At the G0W0@ωB97X-D3(BJ)//ωB97X-D3(BJ) level, gaseous SnH2I2 (name: dihydridodiiodotin) (remark: not checked against measurements) shows an electron binding energy of occupied level 2, numbered downward from the highest with degenerate levels taken together of 10.1 eV, an electron binding energy of occupied level 3, numbered downward from the highest with degenerate levels taken together of 11.6 eV, an electron binding energy of occupied level 4, numbered downward from the highest with degenerate levels taken together of 12.0 eV, an electron binding energy of occupied level 5, numbered downward from the highest with degenerate levels taken together of 12.9 eV, an electron binding energy of occupied level 6, numbered downward from the highest with degenerate levels taken together of 17.0 eV and an electron binding energy of occupied level 7, numbered downward from the highest with degenerate levels taken together of 21.1 eV. At the HSE06 ΔSCF on r2SCAN+rVV10 geometries level, an N atom (bonded to H, C and Si) of intact adsorbed SiH2(NHtBu)2 on clean (100) surface of silicon with p(2×2) ordering of buckled dimers (surface concentration Γ = 0.42 nm⁻²) (remark: not checked against measurements; at best metastable, as a reacted form is lower) shows a core-level N 1s binding-energy shift (relative to N bonded to H, C and Si in gaseous SiH2(NHtBu)2) of -0.16 eV. At the ωB97M-V//ωB97X-D3(BJ) level, gas-phase dissociative attachment (e + Cr(CO)5(N2) → N2 + Cr(CO)5⁻) (remark: not checked against measurements) shows a thermochemical threshold Eth(0 K) of -1.09 eV. According to PBEsol on r2SCAN+rVV10 geometries, a shorted capacitor of polar (Pca21) Hf0.5Zr0.5O2 (001) between HfN(001) electrodes (8 cation planes thick, ordered alloy, rock-salt HfN strained to fit the film, abrupt single-domain model, polarization counted from cubic fluorite) (remark: not checked against measurements; the film became distorted at an interface) has an Ez in the film (+z along the out-of-plane polarization) of -5.2 MV/cm. At the harmonic transition-state theory on optB88-vdW//rev-vdW-DF2 level, the reaction Si(CH3)3(OCH(CH2N(CH3)2)(CH3))* → dmap* + Si(CH3)3* on Cu(111) (dmap: 1-dimethylamino-2-propoxide) (remark: the same calculation in rev-vdW-DF2 missed its lab check on barriers) shows a log10 of the forward rate constant in s⁻¹ at 200 °C of -6.1, a log10 of the forward rate constant in s⁻¹ at 300 °C of -3.1, a log10 of the forward rate constant in s⁻¹ at 400 °C of -1.0, a common logarithm of the rate constant of the back reaction in s⁻¹ per site, at 300 °C and unit coverages of 0.8 and a log10 of the reactive sticking coefficient at 300 °C of -12.1. At the r2SCAN on HSE06 geometries level, an Y-on-Hf substitution paired with a Ga-on-Hf substitution (Y_Hf–Ga_Hf) in ordered Hf0.5Zr0.5O2 (Pc, monoclinic) (polar orthorhombic phase, Hf and Zr in alternate (001) planes, charge -1, spin 1/2, about C1 symmetry, nucleus: O with 2 Hf at 2.05 to 2.14 Å and 1 Zr at 2.16 Å, 4.98 Å from the atom with the most spin) (remark: a lower, rearranged state exists) shows an oxygen-17 quadrupole coupling constant (QCC) of 0.98 MHz and a net spin within the atom's Voronoi cell of 0.031 electrons. At the PBE0-D3(BJ)//ωB97X-D3(BJ) level, the gas-phase dissociative ionization e⁻ + Pt(CO)3(CNMe) → Pt(CO)3 + CNMe⁺ + 2 e⁻ (CNMe: methyl isocyanide) (remark: not checked against measurements) shows a thermochemical threshold Eth(0 K) of 12.13 eV. At the PBEsol (partly with r2SCAN force constants) + T-matrix and Boltzmann transport level, an Ir-on-C substitution (Ir_C) in 4H-silicon carbide (4H, C(k) site, q = -1, off-center Ir, no phonon-carrier scattering, n_def = 1×10²⁰ cm⁻³, orientational average) (remark: the same calculation in r2SCAN missed its lab check on dopants that give free carriers; the defect's scattering is probably a little low; from a small supercell, whose images affect the defect strongly) shows a κL at 200 K of 139 W m⁻¹ K⁻¹, a κL at 400 K of 86.9 W m⁻¹ K⁻¹ and a κL at 600 K of 66.3 W m⁻¹ K⁻¹. According to HSE, a Ga DB (N_3 back-bonds) with added O near the Al2SiO5/GaN(0001) interface (Al2SiO5/GaN interface 1, gallium-polar (0001) orientation of the GaN, 0.8 Å into the GaN) (remark: one site in one model; shallow levels aren't counted; a lower structure may be missing; the passivant also bonds to other atoms; includes a wider rearrangement of the stack) has a charge state with minimum formation energy at the GaN VBM of 1 e and a stable charge state at the CBM of GaN of -1 e. According to B3LYP-D4/C-PCM with no outer waters, the [Sr(C2HO4)(H2O)6]⁺ cation in water (dodecahedral, singlet, ligand bound by 2 carboxyl O, protonated at carboxyl O; ligand, in any protonation state: oxalate) has an O–H bond length for the most positively charged H of 0.984 Å, a ZPE correction of 461.6 kJ/mol and a CN of Sr of 8. According to HSE06 (relaxed in HSE06), a single H trapped at an O vacancy in amorphous Ga–Sn–O with an Ga:Sn cation ratio of 1:1 (Fermi level at the conduction-band minimum, relative to ½O2 and ½H2) (remark: a learned potential made the glass; not checked against measurements; some of its traps are shallow in r2SCAN, and may ionise in a larger cell; at some sites another trap is over 1 eV lower) has a root-mean-square deviation of the formation energy from its site average, charge -1 of 0.66 eV. At the r²SCAN level, an O atom (bonded to 3 In and 1 Ga at 1.98 to 2.18 Å) in a-InGaO (In:Ga = 3:1) (pristine, quenched model 8) (remark: such values missed their lab check; a learned potential made the glass) shows a ¹⁷O quadrupolar coupling constant C_Q of -1.12 MHz and a quadrupole asymmetry parameter η of 0.85. At the r²SCAN level, an O atom (bonded to 4 In; 3.90 Å from the defect) at interstitial H (charge -1; as a hydroxyl; nearest metals In at 2.5 Å, In at 2.6 Å, In at 2.7 Å, In at 2.8 Å and In at 2.9 Å) in a-In2O3 (remark: such values missed their lab check; a learned potential made the glass; it may ionize in a larger cell; metals trap two of the electrons, and in HSE06 such forms are almost never as stable as charge +1; includes a lasting rearrangement of the glass) shows a ¹⁷O quadrupolar coupling constant C_Q of 2.80 MHz and a quadrupole asymmetry parameter η of 0.33. At the r2SCAN+rVV10//rev-vdW-DF2 level, the reaction Al(C2H5)(acac)* → Al(acac)* + C2H5* on Al/Ru-terminated RuAl(110) (acac: acetylacetonate) (remark: this method puts whole depositions too far uphill; the slab's lower magnetic state isn't used) shows a reaction energy E_rxn, non-interacting separate adsorbates of 0.23 eV. According to r²SCAN, Pd on Ir's site in IrO2 (P42/mnm) (rich limits set by the pure elements or spontaneous vacancies, ignoring other compounds) (remark: not checked against measurements) has a solution energy of Pd under Ir-rich conditions, relative to bulk Pd of 1.48 eV and a solution energy of Pd under O-rich conditions, relative to bulk Pd of -1.37 eV. According to TASK on r2SCAN geometries, anatase TiO2 (I41/amd) with Ge on 6.25% of the Ti sites (1.8×10²¹ cm⁻³) (periodic array of neutral dopants, at the undoped r2SCAN lattice, no spin-orbit coupling) (remark: not checked against measurements; other states lie between the host-like edges) has a computed bandgap from the top of the filled bands to the bottom of the empty bands in the doped cell, on the sampled k-mesh of 2.981 eV. According to HSE, O-site C with added F close to the a-SiO2/a-InGaZnO4 interface (in the amorphous InGaZnO4, 5.4 Å away from interface 1) (remark: one site in one model) has an integrated spin density in charge state +3 of 0.00 μ_B. At the rev-vdW-DF2 level, the net deposition reaction 5TiI4(g) + 32SiHCl3(g) = Ti5Si3(s) + 9SiCl4(g) + 20SiCl3I(g) + 16H2(g) (remark: this method missed its lab check, putting depositions too far uphill) shows a ΔE_elec of reaction of 4.63 eV, a reaction free energy at 200 °C with each gas at 1 bar of 1.50 eV, a reaction free energy at 300 °C with each gas at 1 bar of 0.98 eV and a reaction free energy at 400 °C with each gas at 1 bar of 0.44 eV. At the optB88-vdW//rev-vdW-DF2 level, Hf(N(CH3)2)2Cp adsorbed on Hf/N-terminated HfN(100) (remark: the same calculation in rev-vdW-DF2 missed its lab check) shows a formation energy referenced to solid Hf and gas-phase CH4, NH3 and H2 of 4.72 eV. At the HSE06 ΔSCF on r2SCAN+rVV10 geometries level, an N atom (bonded to 2 C and Si, and to Zn of the surface) of intact adsorbed SiMe2(NMe2)2 on fluorinated wurtzite ZnO(10-10) with 11.9 F per nm² (surface concentration Γ = 0.75 nm⁻²) (remark: not checked against measurements; the surface is metastable, as it has a lower form; a bond of the surface opens) shows a N 1s core-level shift with respect to N bound to 2 C and Si in gaseous bis(dimethylamino)dimethylsilane of 2.08 eV. According to HSE, interstitial Si near the interface of Si4O5N2 on Si(001) (Δz = 1.6 Å into Si from interface 1, 5 Si bonded in the +2 state, 4 Si in the -1 state) (remark: one site in one model; the defect moves or rebonds away from this site; this method missed its lab check) has an ε(+1/0) − E_VBM, Si of 0.35 eV, an Ec − E(+1/0), Si of 0.78 eV, a +1/0 CTL referenced to the VBM of amorphous Si4O5N2 of 2.85 eV and an Ec − E(+1/0), amorphous Si4O5N2 of 3.15 eV. At the DD-RSH-CAM level, a Sb-on-Se substitution (Sb_Se) in tetragonal ordered Mg0.5Zn0.5Se (P-4m2, tetragonal) (alloy with an ordered atomic arrangement) (remark: this method missed its lab check on levels) shows a spectral width of the emission at T = 300 K (h⁺ capture, initial q = -1) of 0.39 eV. At the r2SCAN+rVV10//rev-vdW-DF2 level, HCl* → Cl* + H* on Mo3Si(110), Si termination, N precoverage 11.8 nm⁻² (periodic surface cell of 1.35 square nanometres) (remark: not checked against measurements; the surface itself rearranges; the layer rearranges into a lower form than its reference; an adsorbed state may be short-lived; the layer rearranges into a higher form than its reference, and a lower one may exist; the layer has a lower arrangement that the search missed; may include a further rebuilding of the surface) shows a reaction energy E_rxn, non-interacting separate adsorbates of -3.19 eV. According to ωB97X-D3(BJ), gaseous CoCp(py)⁻ (doublet, anion of: (cyclopentadienyl)(pyridine)cobalt) has an E_ZPE of 4.620 eV.